With hybrid DFT (HSE06), we obtain for CaMgS2 (P4/mmm) a cell length a of 3.873 Å, a unit cell dimension c of 5.476 Å, a mass density of 2.597 g/cm³ and a mean NN distance of 2.738 Å.
Calculations on CrAg3Te4 (P-43m) with DFT (PBEsol) yield a second-order elastic constant C44 of 4.34 GPa, a max. atomic spin moment ms of 1.863 μB, a ν_VRH of 0.368, an isotropic aggregate VP of 2.149 km/s, a shear sound speed (polycrystalline) of 0.981 km/s and a Debye temperature (elastic) of 104.1 K.